Computed values

N₂H₄* dissociating to NH₂NH* + H* on Rh(111) at 2.5 Me-amd/nm², 1.57 nm² cell, Me-amd: N,N'-dimethylacetamidinate / RPBE//rev-vdW-DF2 (remark: not checked against measurements) / reaction energy (each species adsorbed separately) -0.09 eV
dissociation of adsorbed CH₃OH into adsorbed CH₃ and OH on the Si-terminated Mo₅Si₃(110) surface / r2SCAN+rVV10//rev-vdW-DF2 (remark: not checked against measurements) / reaction energy (each species adsorbed separately) -1.50 eV
SiO₂(0001) (α-quartz, bare, siloxane termination), reaction H2 → H* + H* (dissociative adsorption), cell area 1.44 nm² / r2SCAN+rVV10 (remark: not checked against measurements; another bond may react more easily; may be largely strain) / reaction energy (from the separated reactants to the product) 2.50 eV
CHNH₂* → CHNH* + H* on Al/Ru-terminated RuAl(110) / r2SCAN+rVV10//rev-vdW-DF2 (remark: not checked against measurements; the slab's lower magnetic state isn't used) / reaction energy (each species adsorbed separately) -0.81 eV